DFT results

Compound; Space group; Case; Functional; Remark; Result
Ti₄AgCu₃Al₄; Amm2; V_Ti[0] (next to 2 Ag, 7 Al, 3 Cu and 4 Ti), periodic cell with 36 atoms; r2SCAN+rVV10; -; "density of states N(E) averaged over approximately EF ± 0.4 eV 0.533 states/eV per atom; spin polarization near EF 3.43 %; net spin magnetisation per cell 13.97 Bohr magnetons; maximum site-projected spin moment 1.204 Bohr magnetons"
ordered Rb₀.₅Na₀.₅MgP; P4mm; V_Na[0], 24-atom simulation cell, with respect to the elemental phases; AM05; doubtful: it includes the strain energy of another functional's geometry; E_f 1.50 eV
AlPSSe₃; P1; Se_S[0], 36-atom simulation cell, with respect to the elemental phases; LDA; doubtful: it includes the strain energy of another functional's geometry; E_f 0.45 eV
CaRu2Ga3; Cmcm; -; HSE06; -; density of states N(E) averaged over approximately EF ± 0.4 eV 0.388 states/eV per atom